Calculated properties

According to RPBE//rev-vdW-DF2, an adlayer of Cp on Ru(0001) (surface cell area 1.59 nm²) (remark: not checked against measurements; lies above a mixture of thinner and denser layers in rev-vdW-DF2) has a mean formation energy per adsorbate (3.8 per nm², against CH4(g) and H2(g)) of 6.63 eV.

According to ωB97X-D3(BJ), the gas-phase insertion Ti(CH3)Cl3 + SiH2 → Ti(SiH2Cl)(CH3)Cl2 has a Hirshfeld charge on the Ti in the product of 0.39 e and a Hirshfeld charge on the Si in the product of 0.20 e.

According to ωB97M-V/SMD//B3LYP-D4 with no outer waters, aqueous [Cd(NH2OH)(OH)(H2O)4]⁺ (octahedral, singlet, ligand bound by 1 amine N, protonated at O on N; ligand, in any protonation state: hydroxylamine) has an intrinsic atomic orbital charge on Cd of 1.56 e, an intrinsic atomic orbital charge on the NH2OH ligand of -0.05 e, a mean intrinsic atomic orbital charge per water ligand of 0.06 e, an intrinsic atomic orbital charge on the hydroxide ligand of -0.73 e and an intrinsic atomic orbital charge on the most positive H of 0.429 e.

At the HSE06 level, the point defect C_O in α-Al2O3 [R-3c, No. 167] (energetically preferred configuration in each charge state) (remark: the supercell may bias an open shell's anisotropy; not checked against measurements) shows a slope of the formation energy with tensile biaxial strain in the (001) plane (charge 0) of -86 meV/%, a slope of the formation energy with tensile strain under uniaxial stress along [100] (charge 0, minimum over orientations) of -43 meV/% and a slope of the formation energy with tensile strain under uniaxial stress along [100] (charge 0, maximum over orientations) of -5 meV/%.

According to HSE06, the point defect V_Si in zinc blende SiGe (an ordered alloy, charge -1, spin 3/2, about Td symmetry, nucleus: Ge with 4 Si at 2.40 to 2.41 Å, 4.07 Å from the atom with the most spin, mean of 12 alike) has a net spin on the atom (in its Voronoi cell) of 0.033 electrons, a net s spin on the atom (in its PAW sphere) of 0.003 electrons, a net p spin on the atom (in its PAW sphere) of 0.018 electrons and a net d spin on the atom (in its PAW sphere) of 0.001 electrons.

According to harmonic transition-state theory on RPBE//rev-vdW-DF2, the reaction SiI3* → SiI2* + I* on Si-terminated C54-TiSi2(111) has a log10 of the forward rate constant in s⁻¹ (200 °C) of 12.1, a log10 of the forward rate constant in s⁻¹ (300 °C) of 12.2, a log10 of the forward rate constant in s⁻¹ (400 °C) of 12.2 and a log10 of the backward rate constant in s⁻¹ (300 °C, per site at unit coverages) of 9.8.

According to r2SCAN+rVV10, SiMe4 adsorbed on Si(100)-(2×1), with one F on each dimer atom (associative (non-dissociative) adsorption at 0.85 nm⁻²) has a shortest nonbonded distance from adsorbate H to surface F of 2.50 Å.

According to RPA@PBEsol//r2SCAN+rVV10, AlMe3 adsorbed on a free monolayer of h-BN (coverage 0.74 per nm², intact) (remark: not checked against measurements; counts from the monomer, though the vapour can be largely dimers) has an adsorption energy (negative if bound) of -0.40 eV.

At the PBEsol level, AlB2-type TiB2 [P6/mmm, No. 191] (r2SCAN-relaxed structure) shows a product ρλ of resistivity and mean free path (constant mean free path, along a) of 21.1 ×10⁻¹⁶ Ω m², a product ρλ of resistivity and mean free path (constant mean free path, along c) of 27.4 ×10⁻¹⁶ Ω m² and a product ρλ of resistivity and mean free path (constant mean free path, from the conductivity's mean over directions) of 22.8 ×10⁻¹⁶ Ω m².

According to LAK on r2SCAN geometries, Si3Ge (space group P-4m2) in which As replaces 2.08% of the Ge atoms (2.5×10²⁰ cm⁻³) (ordered alloy, periodic dopants in charge state q = 0, undoped lattice parameters from r2SCAN, w/o SOC) (remark: not checked against measurements) has a band velocity relative to the undoped band's (corrected for the array's band folding, at the Fermi surface) of 0.99, a spectral weight kept by the unfolded band (at the Fermi surface) of 91 %, a share of the band on As (at the Fermi surface) of 4.0 % and a share of the band on the replaced atom before doping (at the Fermi surface) of 0.9 %.

At the r²SCAN level, a Zn atom (bonded to 4 O; 3.94 Å from the defect) at an O vacancy (charge 0; the missing O was bonded to 2 In and 1 Zn; nearest metals In at 1.7 Å, Zn at 2.0 Å, In at 2.2 Å, In at 3.1 Å and Zn at 3.8 Å) in amorphous In-Zn oxide (In:Zn = 1:1) (remark: such values missed their lab check; a learned potential made the glass) shows a quadrupole coupling C_Q of ⁶⁷Zn of 27.9 MHz and a field-gradient asymmetry η of 0.43.

At the RPBE//PBE0-D3(BJ) level, the gas-phase reaction N(CH3)3 → CH3N(CH2)CH3 + H (remark: not checked against measurements) shows a reaction enthalpy at 298 K of 353.5 kJ/mol.

At the PBE0-D3(BJ)/SMD//B3LYP-D4 level, the wet-etch step in which HBr in water breaks the In-Sb bond of the InSb cluster model InCl2(H2O)-SbH2 (pathway via initial coordination of the entering group to the metal, an alternative to the lowest one located, 3 additional explicit waters, preassembled etchant at 1 mol/L) (remark: this method missed its lab check; the metal has fewer neighbors than in many solids, so may react far more easily than its film; the metal may hold too few waters; ωB97M-V's barriers on metals are below measured ones) shows a Gibbs energy barrier at 25 °C (largest rise from the reactants or any minimum reached first) of 91.0 kJ/mol.

According to rev-vdW-DF2//r2SCAN+rVV10, the reaction O-[C3H9Si]* + HfCpCl3 → O-Hf(C5H5)Cl2* + [C3H9Si]Cl (HfCpCl3 = trichloro(cyclopentadienyl)hafnium) at a full inhibitor layer of (dimethylamino)trimethylsilane (bound by SiMe3(NMe2) + H* → SiC3H9* + C2H7N; 2.5 per nm²) on amorphous HfO2 surface with an OH density of 6.7 nm⁻² (1.19 nm² supercell) (remark: not checked against measurements; from a constrained structure, not a true saddle; one patch of a glass that a learned potential made; the products lie above the transition state) has a transition-state energy (relative to the separated reactants) of 0.26 eV.

According to r2SCAN+rVV10, layered hexagonal (held flat) Al0.67Sc0.33N with Gd on 8.33% of the cation sites (stress-free, one quasi-random Al28Sc16Gd4N48 cell) has an effective coordination number of N of 4.3 and a mean bond length of N of 2.038 Å.

At the scalar-relativistic r2SCAN level, a two-atom system of uncharged Cd and Xe in free space (lowest state found, a positive value means Xe is the positive end of the dipole) shows a dipole moment (0.8 Å apart) of -0.34 D, a dipole moment (0.9 Å apart) of -0.23 D, a dipole moment (1 Å apart) of 2.03 D, a dipole moment (1.1 Å apart) of 3.20 D, a dipole moment (1.2 Å apart) of 3.80 D and a dipole moment (1.3 Å apart) of 4.14 D.

At the PBEsol level, the band of the bend of HfH bonded to five C, N and O (mixed with the torsion of OH bonded to Si; one mode per cell) at the reacting site after the step O-Hf(C5H5)(NMe2)2* → O-HfH(C5H5)(NMe2)* + MeN=CH2 (earlier: HfCp(NMe2)3 binds at O-H and loses NMe2 as HNMe2) on α-cristobalite SiO2(101) with 4.9 single silanols per nm² (1.6 nm² cell) (remark: not checked against measurements; the product may have lower forms; rough, from few k-points) shows an infrared intensity (per cell, summed over both in-plane directions) of 190 km/mol.

At the rev-vdW-DF2 level, substitutional Ga at a site 3.8 Å below the Ir(100) surface (remark: the real surface reconstructs, unlike this one) shows a height of Ga above the clean surface's top atoms of -3.78 Å, a displacement of Ga from the lattice site of 0.01 Å, a distance from Ga to the nearest Ir of 2.73 Å, a Bader charge of Ga of 0.79 e and a largest displacement of a host atom of 0.02 Å.

According to r2SCAN+rVV10, the reaction CH3* + H* → CH4(g) (recombinative desorption) at two top atoms that surface each other across a trough (Ga-CH3 and N-H) on otherwise clean GaN(10-10) surface (1.32 nm² surface cell) has a Bader charge of the reacting Ga atom at the transition state of 1.63 e, a Bader charge of the reacting N atom at the transition state of -1.57 e, a Bader charge of the reacting H atom at the transition state of 0.38 e and a Bader charge of the reacting C atom at the transition state of -0.48 e.

According to r2SCAN+rVV10, a rutile cell of 16 TiO2 formula units with 2 Ti replaced with Sc and 1 O atom removed (most stable configuration found, cell and ions fully relaxed, P1 symmetry, ideal rutile axes (a ≤ b)) (remark: not checked against measurements; the rutile cell can't hold a distortion that may lower it; the cell is polar, so this may be a frozen ferroelectric's response; undoped rutile TiO2 comes out much too soft; includes local shifts around the defects) has an ionic polarization from formal charges of 8.1 μC/cm².

At the TASK on r2SCAN+rVV10 geometries level, 2H-phase MoS2 (P63/mmc) with 12.5% substitution of Ta for Mo (dopant density 2.3×10²¹ cm⁻³) (non-SOC calculation, bulk layered phase, ordered array of charge-neutral dopants, undoped lattice constants from r2SCAN+rVV10) (remark: not checked against measurements) shows a shift on doping of the lowest level into which the valence band edge splits of -0.827 eV, a spectral weight of the lowest level into which the valence band edge splits of 8 %, a shift on doping of the second-lowest level into which the valence band edge splits of 0.253 eV and a spectral weight of the second-lowest level into which the valence band edge splits of 89 %.

According to HISS, the N_O defect in a-In-Ga-Zn-O with a cation ratio of In:Ga:Zn = 2:1:1 (O site, d(O–Zn) = 1.91, 1.95 Å and d(O–In) = 2.18, 2.28 Å in the defect-free cell, EF = E_CBM, chemical potentials from ½N2 and ½O2) (remark: a learned potential made the glass; not checked against measurements, and a related check on crystals missed; one site in one model) has a formation energy (charge +1) of 6.31 eV and a formation energy (charge -1) of 3.95 eV.

At the r²SCAN level, Ti-doped monoclinic HfO2 (P21/c) with 6.25% of cation sites substituted (in-plane cell vectors of the polar phase's (001) plane scaled by +2% biaxial strain, own orientation of lowest energy, one special quasi-random Hf30Ti2O64 cell) (remark: not checked against measurements) shows a calculated band gap (counting any defect levels) of 3.36 eV.

According to DD-PBE0 on HSE06 geometries, the H_i–N_C center in cubic diamond (C) (charge +1, spin 1/2, about C3v symmetry, nucleus: H with 1 N at 1.07 Å and 1 C at 1.20 Å, part of the defect, 1.2 Å from the atom with the most spin) has an isotropic ¹H hyperfine coupling a of -16.2 MHz, an axial ¹H hyperfine coupling b (A∥ = a + 2b) of 71.2 MHz and a net spin on the atom (in its Voronoi cell) of 0.131 electrons.